Sc₆Ga₂Al (P6̄2m) by r2SCAN meta-GGA => bare Drude plasma energy 2.96 eV, lowest bare plasma energy over all polarisations 1.40 eV, lowest plasmon excitation energy 14.07 eV, Q_LSP (−ε′/ε″) at 633 nm 0.14, fraction of incident sunlight absorbed by an opaque specimen 46 %, luminous transmittance of a 10 nm thick film 31 %
Y2ZnSi3 (Imm2) by r2SCAN meta-GGA => bare Drude plasma energy 2.87 eV, lowest bare plasma energy over all polarisations 2.56 eV, lowest plasmon excitation energy 15.52 eV, fraction of incident sunlight absorbed by an opaque specimen 43 %, luminous transmittance of a 10 nm thick film 24 %, width of the hyperbolic frequency range 0.00 eV
Ni2MnGa (I4/mmm) by r2SCAN meta-GGA => bare Drude plasma energy 6.76 eV, lowest bare plasma energy over all polarisations 6.11 eV, lowest plasmon excitation energy 15.21 eV, fraction of incident sunlight absorbed by an opaque specimen 40 %, luminous transmittance of a 10 nm thick film 29 %, width of the hyperbolic frequency range 0.00 eV
La₂IrCu (P2₁/m) by r2SCAN meta-GGA => bare Drude plasma energy 3.96 eV, lowest bare plasma energy over all polarisations 3.36 eV, lowest plasmon excitation energy 12.01 eV, fraction of incident sunlight absorbed by an opaque specimen 44 %, luminous transmittance of a 10 nm thick film 27 %, width of the hyperbolic frequency range 0.00 eV
BaCa₂Au₂ (I4/mmm) by r2SCAN meta-GGA => bare Drude plasma energy 3.42 eV, lowest plasmon excitation energy 3.15 eV, transparency window width above the plasmon energy 0.00 eV, Q_LSP (−ε′/ε″) at 633 nm 1.4, fraction of incident sunlight absorbed by an opaque specimen 32 %, luminous transmittance of a 10 nm thick film 53 %
Ti₂Pt₂Zn (P4/mbm) by r2SCAN meta-GGA => bare Drude plasma energy 3.86 eV, lowest bare plasma energy over all polarisations 2.64 eV, lowest plasmon excitation energy 12.78 eV, Q_LSP (−ε′/ε″) at 633 nm 0.15, fraction of incident sunlight absorbed by an opaque specimen 40 %, luminous transmittance of a 10 nm thick film 20 %
Zr₂Pt₉Al (P4/mmm) by r2SCAN meta-GGA => bare Drude plasma energy 2.82 eV, lowest bare plasma energy over all polarisations 2.54 eV, lowest plasmon excitation energy 23.91 eV, fraction of incident sunlight absorbed by an opaque specimen 43 %, luminous transmittance of a 10 nm thick film 12 %, width of the hyperbolic frequency range 0.00 eV
BaPd₃Bi (Imma) by r2SCAN+rVV10 => bare Drude plasma energy 2.96 eV, lowest bare plasma energy over all polarisations 2.65 eV, lowest plasmon excitation energy 8.91 eV, Q_LSP (−ε′/ε″) at 633 nm 0.01, fraction of incident sunlight absorbed by an opaque specimen 48 %, luminous transmittance of a 10 nm thick film 30 %
Zr₂Cu₂Ga (Immm) by r2SCAN meta-GGA => bare Drude plasma energy 4.23 eV, lowest bare plasma energy over all polarisations 3.69 eV, lowest plasmon excitation energy 15.14 eV, Q_LSP (−ε′/ε″) at 633 nm 0.41, fraction of incident sunlight absorbed by an opaque specimen 39 %, luminous transmittance of a 10 nm thick film 30 %
Sr₃Rh₄Ga₄ (I4̄3m) by r2SCAN meta-GGA => bare Drude plasma energy 2.40 eV, lowest plasmon excitation energy 6.28 eV, Q_LSP (−ε′/ε″) at 633 nm 0.52, fraction of incident sunlight absorbed by an opaque specimen 43 %, luminous transmittance of a 10 nm thick film 41 %, average imaginary part of the interband relative permittivity (800–2500 nm) 36
Ba₄Pd₃ (R3̄m) by r2SCAN meta-GGA => bare Drude plasma energy 2.50 eV, lowest bare plasma energy over all polarisations 2.29 eV, lowest plasmon excitation energy 8.20 eV, fraction of incident sunlight absorbed by an opaque specimen 53 %, luminous transmittance of a 10 nm thick film 37 %, width of the hyperbolic frequency range 0.00 eV
Zr₃Ni₂PdZn₃ (P6̄2m) by r2SCAN meta-GGA => bare Drude plasma energy 3.68 eV, lowest bare plasma energy over all polarisations 3.05 eV, lowest plasmon excitation energy 14.19 eV, fraction of incident sunlight absorbed by an opaque specimen 42 %, luminous transmittance of a 10 nm thick film 18 %, width of the hyperbolic frequency range 0.00 eV
NiRuIr₂ (P4/mmm) by r2SCAN meta-GGA => bare Drude plasma energy 7.47 eV, lowest bare plasma energy over all polarisations 6.63 eV, Q_LSP (−ε′/ε″) at 633 nm 0.67, fraction of incident sunlight absorbed by an opaque specimen 22 %, luminous transmittance of a 10 nm thick film 9 %, width of the hyperbolic frequency range 0.00 eV
CaNiIr₂Al₄ (R3̄m) by r2SCAN meta-GGA => bare Drude plasma energy 4.27 eV, lowest bare plasma energy over all polarisations 1.96 eV, lowest plasmon excitation energy 17.24 eV, Q_LSP (−ε′/ε″) at 633 nm 0.32, fraction of incident sunlight absorbed by an opaque specimen 42 %, luminous transmittance of a 10 nm thick film 31 %
Y₆RhGa₂ (P6̄2m) by r2SCAN meta-GGA => bare Drude plasma energy 1.62 eV, lowest bare plasma energy over all polarisations 1.45 eV, lowest plasmon excitation energy 13.01 eV, Q_LSP (−ε′/ε″) at 633 nm 0.04, fraction of incident sunlight absorbed by an opaque specimen 45 %, luminous transmittance of a 10 nm thick film 35 %
MgTiAg₂ (Fm3̄m) by r2SCAN meta-GGA => bare Drude plasma energy 3.49 eV, lowest plasmon excitation energy 9.92 eV, Q_LSP (−ε′/ε″) at 633 nm 0.13, fraction of incident sunlight absorbed by an opaque specimen 44 %, luminous transmittance of a 10 nm thick film 29 %, average imaginary part of the interband relative permittivity (800–2500 nm) 32
HfFeCo2B (P4/mmm) by r2SCAN meta-GGA => bare Drude plasma energy 2.44 eV, lowest bare plasma energy over all polarisations 2.16 eV, lowest plasmon excitation energy 14.86 eV, fraction of incident sunlight absorbed by an opaque specimen 49 %, luminous transmittance of a 10 nm thick film 19 %, width of the hyperbolic frequency range 0.00 eV
Ni₂Au₂Zn₃ (C2/m) by r2SCAN meta-GGA => bare Drude plasma energy 6.04 eV, lowest bare plasma energy over all polarisations 5.88 eV, Q_LSP (−ε′/ε″) at 633 nm 0.28, fraction of incident sunlight absorbed by an opaque specimen 34 %, luminous transmittance of a 10 nm thick film 27 %, width of the hyperbolic frequency range 0.00 eV
CrMn₂FeN (P4/mmm) by r2SCAN meta-GGA => bare Drude plasma energy 3.57 eV, lowest bare plasma energy over all polarisations 3.31 eV, lowest plasmon excitation energy 12.36 eV, fraction of incident sunlight absorbed by an opaque specimen 48 %, luminous transmittance of a 10 nm thick film 27 %, width of the hyperbolic frequency range 0.00 eV
LaNiAl4Ge2 (R-3m) by r2SCAN meta-GGA => bare Drude plasma energy 3.20 eV, lowest bare plasma energy over all polarisations 2.40 eV, lowest plasmon excitation energy 14.99 eV, fraction of incident sunlight absorbed by an opaque specimen 51 %, luminous transmittance of a 10 nm thick film 22 %, width of the hyperbolic frequency range 0.00 eV
Ca3In4Al2 (C2/m) by r2SCAN meta-GGA => bare Drude plasma energy 3.24 eV, lowest bare plasma energy over all polarisations 2.72 eV, lowest plasmon excitation energy 12.05 eV, Q_LSP (−ε′/ε″) at 633 nm 0.04, fraction of incident sunlight absorbed by an opaque specimen 41 %, luminous transmittance of a 10 nm thick film 19 %
TiMnFeGe (F4̄3m) by r2SCAN meta-GGA => bare Drude plasma energy 3.02 eV, lowest plasmon excitation energy 17.30 eV, fraction of incident sunlight absorbed by an opaque specimen 48 %, luminous transmittance of a 10 nm thick film 20 %, average imaginary part of the interband relative permittivity (800–2500 nm) 26
Ba₆RhPdIn (P312) by r2SCAN meta-GGA => bare Drude plasma energy 1.47 eV, lowest plasmon excitation energy 8.17 eV, Q_LSP (−ε′/ε″) at 633 nm 0.28, fraction of incident sunlight absorbed by an opaque specimen 52 %, luminous transmittance of a 10 nm thick film 47 %, width of the hyperbolic frequency range 0.00 eV
La5PtZn2 (Pbam) by r2SCAN meta-GGA => bare Drude plasma energy 2.19 eV, lowest bare plasma energy over all polarisations 2.06 eV, lowest plasmon excitation energy 11.17 eV, Q_LSP (−ε′/ε″) at 633 nm 0.45, fraction of incident sunlight absorbed by an opaque specimen 36 %, luminous transmittance of a 10 nm thick film 24 %
ScCuZn₂ (Cmcm) by r2SCAN meta-GGA => bare Drude plasma energy 4.58 eV, lowest bare plasma energy over all polarisations 3.93 eV, lowest plasmon excitation energy 13.10 eV, Q_LSP (−ε′/ε″) at 633 nm 0.19, fraction of incident sunlight absorbed by an opaque specimen 36 %, luminous transmittance of a 10 nm thick film 21 %
Ba₄BiP (P4/mmm) by r2SCAN+rVV10 => bare Drude plasma energy 2.23 eV, lowest bare plasma energy over all polarisations 2.18 eV, lowest plasmon excitation energy 8.88 eV, fraction of incident sunlight absorbed by an opaque specimen 71 %, luminous transmittance of a 10 nm thick film 58 %, width of the hyperbolic frequency range 0.00 eV
VIr₃ (Pmmn) by r2SCAN meta-GGA => bare Drude plasma energy 4.30 eV, lowest bare plasma energy over all polarisations 3.83 eV, fraction of incident sunlight absorbed by an opaque specimen 35 %, luminous transmittance of a 10 nm thick film 7 %, width of the hyperbolic frequency range 0.00 eV, average imaginary part of the interband relative permittivity (800–2500 nm) 45
AuAsTe₄ (C2/m) by r2SCAN+rVV10 => bare Drude plasma energy 7.63 eV, lowest bare plasma energy over all polarisations 6.85 eV, lowest plasmon excitation energy 17.77 eV, Q_LSP (−ε′/ε″) at 633 nm 2.5, fraction of incident sunlight absorbed by an opaque specimen 13 %, luminous transmittance of a 10 nm thick film 23 %
europium digermanide (EuGe₂) (Cmmm) by r2SCAN meta-GGA => bare Drude plasma energy 3.95 eV, lowest bare plasma energy over all polarisations 2.91 eV, lowest plasmon excitation energy 13.45 eV, Q_LSP (−ε′/ε″) at 633 nm 0.33, fraction of incident sunlight absorbed by an opaque specimen 40 %, luminous transmittance of a 10 nm thick film 28 %
CaEuPb₂ (P4/mmm) by r2SCAN meta-GGA => bare Drude plasma energy 4.51 eV, lowest bare plasma energy over all polarisations 1.94 eV, lowest plasmon excitation energy 11.31 eV, Q_LSP (−ε′/ε″) at 633 nm 0.58, fraction of incident sunlight absorbed by an opaque specimen 37 %, luminous transmittance of a 10 nm thick film 43 %
Sc3HfZr2 (Pmmn) by r2SCAN meta-GGA => bare Drude plasma energy 2.94 eV, lowest bare plasma energy over all polarisations 2.49 eV, lowest plasmon excitation energy 14.77 eV, Q_LSP (−ε′/ε″) at 633 nm 0.38, fraction of incident sunlight absorbed by an opaque specimen 39 %, luminous transmittance of a 10 nm thick film 32 %
Y₃ZrO (Pm3̄m) by r2SCAN meta-GGA => bare Drude plasma energy 2.37 eV, lowest plasmon excitation energy 8.22 eV, Q_LSP (−ε′/ε″) at 633 nm 0.15, fraction of incident sunlight absorbed by an opaque specimen 46 %, luminous transmittance of a 10 nm thick film 33 %, average imaginary part of the interband relative permittivity (800–2500 nm) 30